Calculated properties

With ωB97M-V//ωB97X-D3(BJ), we obtain for gaseous GeHI2 (name: diiodogermyl radical) a cation relaxation energy (E_relaxed − E_neutral geometry) of -0.86 eV and an energy change on structural relaxation of the anion after vertical electron attachment of -0.87 eV.

Calculations on the solute Mn on the (110) surface of Mo (space group Im-3m) (unreconstructed, with the step along [1-11], on the vicinal (5 4 -1) surface with terraces 11.5 Å wide, one Mn per 8.1 Å of step, with Mn in place of a top-layer Mo atom in the terrace's middle) with RPBE on rescaled PBEsol geometries yield a Mn magnetic moment of 3.1 Bohr magnetons.